Simulation summary

## transition state for the gas-phase ligand-exchange reaction SiBr4 + SiH(CH3)3 → SiHBr3 + SiBr(CH3)3, on the singlet potential energy surface
ωB97X-D3(BJ) results
r(Si–Br) for the bond being broken: 2.48 Å
MBO of the breaking Si–Br bond: 0.73
r(Si–H) for the bond being broken: 1.77 Å
MBO of the breaking Si–H bond: 0.31
forming Si–H bond length: 1.53 Å
Si–H Mayer bond order (forming bond): 0.61

## SiBr4 + SiF2 → SiBr3SiBrF2 (insertion, gas phase)
ωB97X-D3(BJ) results
d(Si–Br) of the broken bond in the product: 3.67 Å
Mayer's bond order for the ruptured silicon-bromine bond in the reaction product: 0.04
Si-Si distance (new bond in the product): 2.31 Å
Si-Si Mayer bond order (new bond in the product): 0.90
distance between the newly bonded Si and Br atoms in the product: 2.18 Å
Mayer bond order of the product's new silicon–bromine bond: 1.23

## gas-phase protonolysis TS for SiBr4 + PH3 → PH2SiBr3 + HBr, on the singlet potential energy surface
ωB97X-D3(BJ) results
r(Si–Br) for the bond being broken: 3.39 Å
MBO of the breaking Si–Br bond: 0.14
r(H–P) for the bond being broken: 1.49 Å
MBO of the breaking H–P bond: 0.72
forming Si–P bond length: 2.25 Å
Si–P Mayer bond order (forming bond): 0.93

## gas-phase TS connecting the reactants MoO2Br2 and Si(NH2)4 with the products MoO2(NH2)Br and SiBr(NH2)3, singlet path; second reactant: a molecular model of an amino group; surface modeled: silicon nitride
ωB97X-V results
remark: another of the model's groups binds in the highest saddle, which may lie too low
forming Si–Br bond length: 2.44 Å
Si–Br Mayer bond order (forming bond): 0.80